DFT results

When an F atom (bonded to Ti, and to Al of the surface; one of 3 alike) of intact adsorbed TiF4 on bare α-Al2O3(0001) (coverage 0.73 per nm²) is calculated with r²SCAN on r²SCAN+rVV10 geometries (remark: partly dissociated, with a bond stretched by over 18%), the F Bader charge (ground state) is -0.79 e, the final-state Bader charge of F, including the core-hole charge is -0.02 e and the screening electrons gained by the adsorbate with the core hole (Bader count, which overstates charge transfer) is 0.25.
When an F atom (bonded to Ge of the surface; F-surface Ge 1.80 Å) of reacted XeF2 (split into Xe (with no bond to the surface) and 2 × F (on Ge)) on Ge(100)-(2×1) with two H atoms per dimer, one at each end (at a coverage of 0.78/nm²) is calculated with r²SCAN on r²SCAN+rVV10 geometries (remark: other products may be lower), the F Bader charge (ground state) is -0.78 e, the final-state Bader charge of F, including the core-hole charge is -0.04 e and the screening electrons gained by the adsorbate with the core hole (Bader count, which overstates charge transfer) is 0.25.
When a surface F atom (bonded to 2 Hf; 1.4 Å below the adsorbate-free surface's top heavy atom) beside intact adsorbed Sn(NMe2)4 on fluorinated monoclinic HfO2(-111) surface (18.3 F/nm²) (at a coverage of 0.76/nm²) is calculated with r²SCAN on r²SCAN+rVV10 geometries (remark: the surface is metastable, as it has a lower form; a bond of the surface opens), the F Bader charge (ground state) is -0.72 e and the final-state Bader charge of F, including the core-hole charge is 0.01 e.
We ran r²SCAN on r²SCAN+rVV10 geometries on an F atom (in F5W; bonded to W; F-W 1.87 Å) of the adsorbed product of the step O-H* + WF6 → O-WF5* + HF on hydroxylated hexagonal La2O3(0001), with 10.0 OH per nm² (coverage 0.83 per nm²) (remark: one of several forms of this termination; the surface is metastable, as it has a lower form; the product may have lower forms) and found that its F Bader charge (ground state) is -0.62 e.